compound, case, functional, net Bader charge on the adsorbate [e], vacuum level shift on adsorption [eV]
"aniline adsorbed on Si(100)-(2×1), with one H on each dimer atom", "coverage 0.85 × 10¹⁴ cm⁻², molecular state", r²SCAN+rVV10, 0.01, -0.19